Computed values

[PET-MAD-S 1.6 (machine-learned potential)] monoclinic Hf2Sn3S10 (C2/m, No. 12) (remark: doubtful: it includes the strain energy of another functional's geometry): formation energy = -1.0 eV/atom
[optPBE-vdW] tetragonal CrPt6P (P4/mmm, No. 123) (remark: doubtful: it includes the strain energy of another functional's geometry): formation energy = 0.0 eV/atom
[HSE06] rhombohedral Ga4Al3N7 (R3m, No. 160): formation energy = -0.6 eV/atom
[PBEsol+D3] AsS (Fm-3m) (remark: doubtful: it includes the strain energy of another functional's geometry): formation energy = 0.0 eV/atom [experiment: As4S4 (α, monoclinic, P21/c): formation enthalpy = -146 kJ/mol, or -0.189 eV/atom (298.15 K)]
[WC] tetragonal ZrHfCu (I4mm, No. 107) (remark: doubtful: it includes the strain energy of another functional's geometry): formation energy = -0.1 eV/atom
[LAK] tetragonal BaMoSe4 (I41/a, No. 88) (remark: doubtful: it includes the strain energy of another functional's geometry): formation energy = -1.0 eV/atom
[PBEsol] cubic Ti7Co (Im-3m, No. 229): formation energy = 0.0 eV/atom
[TM] Sn3Zn3Se4Te2 (P3m1) (remark: doubtful: it includes the strain energy of another functional's geometry): formation energy = -0.3 eV/atom
[SCAN] cubic SrCaRuH6 (F-43m, No. 216): formation energy = -0.7 eV/atom
[TM] tetragonal BaNiPb3 (I4mm, No. 107) (remark: doubtful: it includes the strain energy of another functional's geometry): formation energy = -0.3 eV/atom
[r²SCAN] monoclinic Ag4Cd2SiGeSe4Te4 (C2, No. 5): formation energy = -0.3 eV/atom
[LDA] tetragonal Sn2GeSiN4 (I-42m, No. 121) (remark: doubtful: it includes the strain energy of another functional's geometry): formation energy = -0.1 eV/atom
[PET-OMat-S (machine-learned potential)] tetragonal BaPt2As (I-42d, No. 122): formation energy = -0.8 eV/atom
[PET-OMAD-S (machine-learned potential)] tetragonal La2RhPt3Sn4 (P-4m2, No. 115): formation energy = -0.9 eV/atom
[PBEsol] trigonal In3Al2BP6 (P3m1, No. 156): formation energy = -0.2 eV/atom
[r²SCAN] tetragonal Mn2NiAl3 (P4/mmm, No. 123): formation energy = -0.4 eV/atom
[PBEsol] orthorhombic Lu2O2Cl5 (Cmmm, No. 65): formation energy = -1.6 eV/atom
[PBEsol] rhombohedral ordered Mg0.5Cd0.5 (R-3m, No. 166): formation energy = -0.1 eV/atom [experiment: CdMg (Pmma): formation enthalpy = -16.7 kJ/mol (298 K)]
[LDA] monoclinic TiMo2S8 (C2/m, No. 12) (remark: doubtful: it includes the strain energy of another functional's geometry): formation energy = -0.7 eV/atom
[MACE-MPA-0 (machine-learned potential)] tetragonal ZrCoGa5 (P4/mmm, No. 123): formation energy = -0.4 eV/atom
[r²SCAN] orthorhombic Pd5Ni4 (Immm, No. 71), FM state: formation energy = 0.0 eV/atom
[vdW-DF-C09] tetragonal lutetium niobate (I41/amd, No. 141) (remark: doubtful: it includes the strain energy of another functional's geometry): formation energy = -3.2 eV/atom
[rVV10] trigonal PdZrMoSe6 (P3m1, No. 156): formation energy = -0.6 eV/atom
[MACE-MPA-0 (machine-learned potential)] monoclinic Ti2Ni2Zn3 (C2/m, No. 12): formation energy = -0.3 eV/atom